{"formula": "Ge3Si3N8", "sg": "R3", "case": "+1.5% uniaxial strain along [0001], other dimensions held", "xc": "DFT-PBE", "mean electron effective mass [electron masses]": 0.32}
{"formula": "ordered Ge0.5Si0.5CrTe3", "sg": "R3", "xc": "r2SCAN+rVV10", "remark": "doubtful", "hole mass (harmonic mean over directions) [m_e]": 0.313}
{"formula": "Ge3N8Zr3", "sg": "R3", "xc": "DFT-PBEsol", "mean electron effective mass [electron masses]": 0.34}
{"formula": "HfO5W", "sg": "I4mm", "xc": "DFT (LDA)", "computed smallest direct gap [eV]": 1.484}
{"formula": "BaCuFSe", "sg": "P4/nmm", "xc": "PET-MAD-S 1.6 (machine-learned potential)", "remark": "without LO-TO splitting", "highest zone-center phonon frequency [cm⁻¹]": 270}
{"formula": "Ba2KNb3O9", "sg": "P-3m1", "xc": "RPBE", "density of states within about 0.4 eV of the Fermi level [states/eV per atom]": 0.204}
{"formula": "GaInS3", "sg": "Cm", "xc": "DFT-PBE", "remark": "doubtful: it includes the strain energy of another functional's geometry", "formation energy [eV per atom]": -0.52}
{"formula": "ordered In0.5Al0.5P", "sg": "P3m1", "case": "constrained to the InAlAs2 lattice", "xc": "DFT-r2SCAN", "elastic constant C33 [GPa]": 119.3, "elastic constant C44 [GPa]": 33.34, "Poisson's ratio (Hill average)": 0.180, "longitudinal speed of sound in a polycrystal [km/s]": 5.478, "transverse speed of sound in a polycrystal [km/s]": 3.423, "elastic Debye temperature [K]": 381.2}